Computed values

Crystal  Symmetry  System  Method  Remark  Result
InS4Sc6  P21/m, no. 11  neutral native indium interstitial, calculated in a cell of 44 atoms  HSE  -  electronic density of states near the Fermi level (within about 0.4 eV) 0.442 states/eV per atom
Fe3PdPt2  P4/mmm, no. 123  -  PBEsol+DMFT  -  largest long-lived d-shell local moment in the paramagnetic state 2.655 Bohr magnetons; largest instantaneous d-shell magnetic moment 2.853 Bohr magnetons
Bi2O4Zn  C2/m, no. 12  lead on the bismuth site, substituted fraction x = 1/8  LDA  doubtful: it includes the strain energy of another functional's geometry  substitution energy E_sub 0.9 eV
Ge5SeSnTe5  P1, no. 1  bismuth on the germanium site (site 4 of 5), substituted fraction x = 1/10  LDA  doubtful: it includes the strain energy of another functional's geometry  substitution energy E_sub 0.4 eV